Calculated properties

Compound	System	Method	Remark	¹⁹F isotropic hyperfine interaction A_iso [MHz]	¹⁹F dipolar hyperfine coupling T (A∥ = A_iso + 2T) [MHz]
hafnon (hafnium(IV) silicate)	F–B defect pair (F_O–B_Si), charge -1, spin 1/2, about Cs symmetry, nucleus: F with 2 Hf at 2.06 to 2.18 Å, part of the defect, 2.64 Å from the atom with the most spin	PBEsol on HSE06 geometries	this charge is never the stable one; in a test radical the isotropic part was over 25% off the all-electron value	-1.94	1.47
monoclinic zirconium(IV) oxide	F–C defect pair (F_O–C_O), charge 0, spin 1/2, on the O site with 4 Zr at a mean 2.21 Å and the O site with 3 Zr at a mean 2.09 Å, about C1 symmetry, nucleus: F with 3 Zr at 2.12 to 2.35 Å, part of the defect, 2.64 Å from the atom with the most spin	HSE06	this charge is never the stable one; in a test radical the isotropic part was over 25% off the all-electron value	-10.0	4.48